Simulation summary

Formula & Space group & Case & Theory & Remark & Result \\
\hline
InAlN2 & P3m1 & +3% uniaxial strain along [0001] & GGA-PBEsol & - & atomic volume 13.1 Å³ per atom \\
La₂GeBr₂ & - & 2D sheet, +0.8% biaxial strain in its plane & LDA & - & conduction band minimum below the vacuum level 4.45 eV \\
In3Al2P5 & R3m & +1.2% biaxial strain in the (0001) plane & GGA-PBE & - & atomic volume 24.5 Å³ per atom \\
AgCuCl2 & P3m1 & at 2 GPa & GFN1-xTB (tight binding) & without LO-TO splitting & maximum zone-center phonon frequency (no LO-TO splitting) 278 cm^-1 \\